Crystal & Symmetry & System & lab value & Theory & Remark & Result \\
\hline
trigonal ordered GaTe0.25Se0.25S0.5 & P3m1 & Br_Te, substituted fraction x = 1/4 & - & PBE+rVV10L & doubtful: it includes the strain energy of another functional's geometry & substitution energy -0.15 eV \\
WMoO6 & Pm & sheet, 2 layers & - & rev-vdW-DF2 & doubtful & ionization energy 7.87 eV \\
H2FeO2 & P-3m1 & sheet, 1 layer & - & vdW-DF & doubtful & electron affinity 1.46 eV \\
monoclinic ordered Cs2Sb1.5AsP0.5 & Cm & - & - & DFT (LDA) & - & computed band gap 0.31 eV \\
Ga5InSe3S3 & - & sheet & - & DFT-PBEsol & - & energy of mixing from In2SeS and Ga2SeS as such sheets 6.982 meV/atom \\
orthorhombic Hf2InTlO6 & Amm2 & - & - & DFT-PBEsol & - & volume 19.5 Å³/atom \\
monoclinic PdPtSi2 & P21/m & (010) slab, 5.4-Å-thick slab & - & DFT-PBE & - & surface energy 1.35 J/m2 \\
tetragonal ordered BeTe0.5Se0.5 & P-4m2 & - & - & DFT-PBE & - & mean electron mass 0.33 m_e \\
NiPt3Si4 & Pm & - & - & DFT (LDA) & doubtful: it includes the strain energy of another functional's geometry & energy of formation -0.70 eV/atom \\
orthorhombic CuAl2 & Cmcm & neutral V_Al (next to 8 Al and 4 Cu), 36-atom supercell & - & DFT-r2SCAN & - & density of states within about 0.4 eV of the Fermi level 0.321 states/eV per atom \\
cubic nickel (Ni) & Fm-3m & (110) slab, 9.9-Å-thick slab & - & DFT-PBE & - & density of states within about 0.2 eV of the Fermi level 1.760 states/eV per atom; spin polarisation near the Fermi level -82.38 %; largest spin moment on one atom 0.766 μB \\
monoclinic ordered Ta0.25Nb0.75As0.25P0.75 & Cm & (010) slab, 5.0-Å-thick slab & - & DFT-PBE & - & mean distance to the nearest neighbour 2.471 Å; distance between the film's outermost nuclei 3.734 Å; shortest distance between two atoms 2.387 Å \\
chalcopyrite SnMgAs2 & - & (110) slab, 4.3-Å-thick slab & - & DFT-PBE & - & computed band gap 1.26 eV \\
monoclinic ScYN2 & C2/m & (010) slab, 8.3-Å-thick slab & - & DFT-PBEsol & - & computed smallest direct gap 0.262 eV \\
wurtzite InAs & P63mc & (10-10) surface, 3.8 Å film & InAs (zincblende, F-43m): electron affinity = 4.9 eV (298 K) & RPBE & - & electron affinity 3.37 eV \\
indium monobismuthide (InBi) & - & (100) film, thickness t ≈ 7 Å & - & DFT-PBE & - & lattice constant a 4.961 Å; lattice constant b 5.087 Å; mean distance to the nearest neighbour 3.254 Å; height between the outermost atoms 4.933 Å \\
tetragonal SnPbSe2 & P4/nmm & (100) slab, 4.3-Å-thick slab & - & DFT-r2SCAN & - & ionization energy 4.92 eV \\
cubic ordered Al0.75Ga0.25P & P-43m & - & - & PET-MAD-S 1.6 (machine-learned potential) & - & volume 20.5 Å³/atom \\
tetragonal scheelite BiVO4 & I41/a & (001) surface, 8.7 Å film & - & DFT-PBEsol & - & surface energy 0.46 J/m2 \\
monoclinic Ga5AlAs6 & Cm & (010) slab, 6.1-Å-thick slab & - & DFT-PBE & - & mean distance to the nearest neighbour 2.484 Å; distance between the film's outermost nuclei 4.553 Å; shortest distance between two atoms 2.470 Å \\
Na2LiAgCl4 & R-3m & - & - & DFT-PBE & - & computed band gap 2.89 eV \\
tetragonal ScMgSe2I & I-4m2 & (100) slab, 8.5-Å-thick slab & - & DFT-PBEsol & - & electron affinity 4.35 eV \\
Mg6Te5Se & P31m & - & - & DFT-PBEsol & - & volume 32.1 Å³/atom \\
CuPt-ordered GaAlAs2 & R3m & - & - & DFT-PBE & - & volume 23.8 Å³/atom \\
rhombohedral SnSb2Se2Te2 & R3m & sheet, 1-layer-thick film & - & r2SCAN+rVV10 & doubtful & electron affinity 4.36 eV \\
orthorhombic Cd4La & Fmmm & - & - & r2SCAN+D3(BJ) & - & volume 25.1 Å³/atom \\
rhombohedral Sn2Mg2As3 & R3m & - & - & DFT-PBEsol & - & density of states within about 0.2 eV of the Fermi level 0.324 states/eV per atom \\
tetragonal NbTi3 & I4/mmm & (100) slab, 3.9-Å-thick slab & - & PET-OMAD-S (machine-learned potential) & - & surface energy 1.57 J/m2 \\
beta-trisilicon tetranitride & - & O_N (site 2 of 2), substituted fraction x = 1/16 & - & PBE+D3(BJ) & doubtful: it includes the strain energy of another functional's geometry & substitution energy 1.13 eV \\
rhombohedral GaPt3 & R-3m & - & - & revPBE & - & density of states within about 0.4 eV of the Fermi level 0.568 states/eV per atom \\
monoclinic ordered GaP0.2As0.8 & Cm & - & - & DFT-r2SCAN & - & lattice constant a 13.18 Å; lattice constant b 3.975 Å; lattice constant c 9.735 Å \\
Al4SiO8 & C2/m & (001) surface, 22.1 Å film & - & rigid-ion Morse (force field) & - & surface energy 2.61 J/m2 \\